Simulation summary

Crystal; Space group; Functional; Remark; Result
HfZr2Ga9; P4/mmm; r2SCAN; -; "hafnium 5d density of states at the Fermi energy per eV per hafnium atom 0.48; zirconium 4d density of states at the Fermi energy per eV per zirconium atom 0.54; gallium 4s density of states at the Fermi energy per eV per gallium atom 0.10; gallium 4p density of states at the Fermi energy per eV per gallium atom 0.20"
tetragonal Mg₆AgSn; #123; r2SCAN; metallic, and in good metals electrons carry most of the heat; "electron thermal conductivity ke at 300 K (WF law) 85 W m-1 K-1; ratio of bulk modulus to shear modulus 1.95; longitudinal sound velocity 4.74 km/s; sound velocity vT (shear mode) 2.61 km/s; mean sound velocity vm 2.91 km/s; Debye temp. 314 K; minimum lattice contribution to the thermal conductivity 0.73 W m-1 K-1"
NiMn4O8; C2/m; r2SCAN+U; -; magnetization 0.96 T
orthorhombic Cs₂CaCl₃F; #71; HSE06; -; calculated band gap 6.8 eV